[r2SCAN] FeCuZn in I4mm: states at the Fermi level = 0.44 per eV per atom